DFT results

CdHg3ZnSe5 in Imm2, (100) surface, 8.5 Å film by SG4 (remark: doubtful: it includes the strain energy of another functional's geometry) → surface energy 0.20 J/m²
tetragonal Ti3WNi2(101) surface in P4/mmm, 11.7-Å-thick slab by SOGGA (remark: doubtful: it includes the strain energy of another functional's geometry) → surface energy 2.83 J/m²
MgPtNiAl in F-43m, (110) surface, 4.3 Å film by SevenNet-0 (machine-learned potential) → surface energy 1.25 J/m²
monoclinic In2O3(001) surface in C2/m, 13.2-Å-thick slab by SevenNet-0 (machine-learned potential) → surface energy 0.69 J/m²
orthorhombic BaInP(100) surface in Pnma, 11.4-Å-thick slab by optB88-vdW (remark: doubtful: it includes the strain energy of another functional's geometry) → surface energy 0.88 J/m²
rhombohedral Ta3V3Rh2(10-10) surface in R32, 8.0-Å-thick slab by optB88-vdW (remark: doubtful: it includes the strain energy of another functional's geometry) → surface energy 3.00 J/m²
tetragonal LaAu2Ag2(100) surface in I4/mmm, 6.0-Å-thick slab by LDA (remark: doubtful: it includes the strain energy of another functional's geometry) → surface energy 1.26 J/m²
monoclinic CsC2N5(001) surface in C2/c, 12.0-Å-thick slab by LDA (remark: doubtful: it includes the strain energy of another functional's geometry) → surface energy 0.16 J/m²
CdC4N2H4Cl2 in C2/m, (100) surface, 5.8 Å film by PET-OMat-S (machine-learned potential) → surface energy 0.05 J/m²
Sr3Bi2 in R-3c, (0001) surface, 10.8 Å film by MACE-MPA-0 (machine-learned potential) → surface energy 0.33 J/m²
orthorhombic YInO3(001) surface, 8.2-Å-thick slab by LDA (remark: doubtful: it includes the strain energy of another functional's geometry) → surface energy 1.55 J/m²
tetragonal CaLaYAg(110) surface in P4mm, 7.7-Å-thick slab by GAM (remark: doubtful: it includes the strain energy of another functional's geometry) → surface energy 0.82 J/m²
monoclinic Sc6As5Se(010) surface in C2/m, 17.2-Å-thick slab by HSE (remark: doubtful: it includes the strain energy of another functional's geometry) → surface energy 1.57 J/m²
trigonal SrAgCu2Sb2(10-10) surface in P-3m1, 7.6-Å-thick slab by WC (remark: doubtful: it includes the strain energy of another functional's geometry) → surface energy 0.98 J/m²
orthorhombic Ca2SiS4(001) surface in Fddd, 11.2-Å-thick slab by HSE → surface energy 0.39 J/m²
monoclinic MgCdZn2Se4(010) surface in Cm, 8.2-Å-thick slab by GGA-PBEsol → surface energy 0.39 J/m²
rhombohedral Sc3O(10-10) surface in R-3c, 6.4-Å-thick slab by GGA-PBEsol → surface energy 1.34 J/m²
cubic Mn2CoSn(110) surface in F-43m, 6.3-Å-thick slab by optPBE-vdW (remark: doubtful: it includes the strain energy of another functional's geometry) → surface energy 1.58 J/m²
tetragonal SrPtZn(100) surface in P4/nmm, 8.7-Å-thick slab by rev-vdW-DF2 (remark: doubtful: it includes the strain energy of another functional's geometry) → surface energy 0.95 J/m²
tetragonal CoSn4(001) surface in I4_1/acd, 11.5-Å-thick slab by MACE-MPA-0 (machine-learned potential) → surface energy 0.47 J/m²
orthorhombic ScZr5Rh6(010) surface in Cmmm, 20.7-Å-thick slab by mBEEF (remark: doubtful: it includes the strain energy of another functional's geometry) → surface energy 1.44 J/m²
orthorhombic MnPt5(010) surface in Cmmm, 11.7-Å-thick slab by r²SCAN (remark: doubtful: it includes the strain energy of another functional's geometry) → surface energy 1.85 J/m²
orthorhombic Ba2SrAg(100) surface in Pnma, 8.5-Å-thick slab by HSE (remark: doubtful: it includes the strain energy of another functional's geometry) → surface energy 0.40 J/m²
monoclinic RhCo4Pt3(010) surface in C2/m, 6.6-Å-thick slab by GAM (remark: doubtful: it includes the strain energy of another functional's geometry) → surface energy 2.04 J/m²
Mo5Al3 in I4/mcm, (001) surface, 11.1 Å film by HSE (remark: doubtful: it includes the strain energy of another functional's geometry) → surface energy 2.49 J/m²
orthorhombic Ga2Al3As3Sb2(010) surface in Imm2, 8.3-Å-thick slab by PET-OMat-S (machine-learned potential) → surface energy 0.54 J/m²
tetragonal NaAlSi(100) surface in P4/nmm, 8.2-Å-thick slab by GGA-PBEsol → surface energy 0.70 J/m²
Mo2RuCu in P4mm, (110) surface, 9.0 Å film by MACE-MPA-0 (machine-learned potential) → surface energy 1.89 J/m²
monoclinic CaMgAuAl(001) surface in C2/m, 7.6-Å-thick slab by GGA-PBEsol → surface energy 0.99 J/m²
tetragonal MgRh2Al(110) surface in P4/mmm, 6.4-Å-thick slab by GGA-PBEsol → surface energy 2.08 J/m²
Hf4SbAs2P in P-6m2, (11-20) surface, 3.8 Å film by r2SCAN+rVV10 (remark: doubtful: it includes the strain energy of another functional's geometry) → surface energy 1.20 J/m²
monoclinic Co4Ni8Cu(100) surface in C2/m, 3.9-Å-thick slab by GGA-PBEsol → surface energy 2.89 J/m²